Computed values

amorphous indium gallium zinc oxide with an atomic ratio of In:Ga:Zn = 5:1:6, O atom (bonded to 2 In and 1 Ga; 3.18 Å from the defect) at an O vacancy holding one H (charge -1; as H on metal; the missing O was bonded to 1 In, 1 Ga and 1 Zn; nearest metals In at 1.7 Å, In at 2.0 Å, In at 2.3 Å, Zn at 2.3 Å and Zn at 3.7 Å)
functional: r2SCAN
remark: such values missed their lab check; a learned potential made the glass; the structure isn't a minimum in HSE06; metals trap two of the electrons, and in HSE06 such forms are almost never as stable as charge +1
¹⁷O C_Q: 3.79 MHz
asymmetry parameter of the nuclear quadrupole interaction: 0.49

a-GaZnO (Ga:Zn = 5:1), O atom (bonded to 2 Ga and 1 Zn at 1.81 to 1.98 Å), pristine structure from quench run 1
functional: r2SCAN
remark: such values missed their lab check; a learned potential made the glass
¹⁷O C_Q: 4.65 MHz
asymmetry parameter of the nuclear quadrupole interaction: 0.77

low-density a-InGaZnO4 (ρ = 5.24 g/cm³), O atom (bonded to 2 In and 2 Zn at 2.00 to 2.18 Å), pristine structure from quench run 8
functional: HSE06 on r2SCAN geometries
remark: such values missed their lab check; a learned potential made the glass
¹⁷O C_Q: -2.74 MHz

amorphous In-Ga oxide (In:Ga = 1:2), O atom (bonded to 1 In and 2 Ga; 2.90 Å from the defect) at interstitial H (charge +1; as a hydroxyl; nearest metals Ga at 2.5 Å, In at 2.6 Å, In at 2.6 Å, In at 2.9 Å and In at 2.9 Å)
functional: HSE06 on r2SCAN geometries
remark: such values missed their lab check; a learned potential made the glass; includes a lasting rearrangement of the glass
¹⁷O C_Q: 5.28 MHz

a-InZnO (In:Zn = 1:3), O atom (bonded to 2 In and 2 Zn; 3.50 Å from the defect) at interstitial H (charge -1; as a hydroxyl; nearest metals Zn at 2.2 Å, Zn at 2.3 Å, In at 2.5 Å, In at 2.6 Å and In at 2.6 Å)
functional: HSE06 on r2SCAN geometries
remark: such values missed their lab check; a learned potential made the glass; it may ionize in a larger cell; metals trap two of the electrons, and in HSE06 such forms are almost never as stable as charge +1; includes a lasting rearrangement of the glass
¹⁷O C_Q: -2.21 MHz

amorphous In-Ga-Zn oxide (In:Ga:Zn = 2:1:1), O atom (bonded to 1 In and 2 Ga at 1.83 to 2.10 Å), defect-free, quenched sample 3
functional: r2SCAN
remark: such values missed their lab check; a learned potential made the glass
¹⁷O C_Q: 5.07 MHz
asymmetry parameter of the nuclear quadrupole interaction: 0.51

a-GaZnO (Ga:Zn = 1:5), O atom (bonded to 1 Ga and 2 Zn; 2.97 Å from the defect) at an O vacancy holding one H (charge +1; as H on metal; the missing O was bonded to 4 Zn; nearest metals Zn at 1.8 Å, Zn at 1.9 Å, Zn at 1.9 Å, Zn at 2.7 Å and Ga at 3.8 Å)
functional: LAK on r2SCAN geometries
remark: such values missed their lab check; a learned potential made the glass
¹⁷O C_Q: -3.42 MHz

amorphous indium gallium zinc oxide with an atomic ratio of In:Ga:Zn = 4:1:1, O atom (bonded to 3 In; 3.54 Å from the defect) at an O vacancy holding one H (charge +1; as H on metal; the missing O was bonded to 4 In; nearest metals In at 2.0 Å, In at 2.3 Å, In at 2.6 Å, In at 2.6 Å and In at 3.5 Å)
functional: HSE06 on r2SCAN geometries
remark: such values missed their lab check; a learned potential made the glass
¹⁷O C_Q: 3.44 MHz

amorphous In-Ga-Zn oxide (In:Ga:Zn = 1:3:6), O atom (bonded to 1 Ga and 2 Zn at 1.83 to 1.92 Å), defect-free, quenched sample 4
functional: HSE06 on r2SCAN geometries
remark: such values missed their lab check; a learned potential made the glass
¹⁷O C_Q: -4.65 MHz

amorphous indium gallium zinc oxide with an atomic ratio of In:Ga:Zn = 10:1:1, O atom (bonded to 4 In; 3.49 Å from the defect) at an O vacancy (charge 0; the missing O was bonded to 3 In; nearest metals In at 1.5 Å, In at 1.9 Å, In at 2.6 Å, In at 3.0 Å and In at 3.5 Å)
functional: r2SCAN
remark: such values missed their lab check; a learned potential made the glass
¹⁷O C_Q: 2.33 MHz
asymmetry parameter of the nuclear quadrupole interaction: 0.62

a-InZnO (In:Zn = 1:1), O atom (bonded to 1 In and 4 Zn; 4.00 Å from the defect) at an O vacancy holding one H (charge +1; as H on metal; the missing O was bonded to 1 In and 3 Zn; nearest metals Zn at 1.9 Å, Zn at 2.0 Å, Zn at 2.2 Å, In at 2.4 Å and Zn at 3.0 Å)
functional: LAK on r2SCAN geometries
remark: such values missed their lab check; a learned potential made the glass
¹⁷O C_Q: 2.71 MHz

amorphous indium gallium zinc oxide with an atomic ratio of In:Ga:Zn = 1:2:1, O atom (bonded to 1 In and 2 Ga at 1.87 to 2.13 Å), pristine structure from quench run 1
functional: r2SCAN
remark: such values missed their lab check; a learned potential made the glass
¹⁷O C_Q: 6.96 MHz
asymmetry parameter of the nuclear quadrupole interaction: 0.12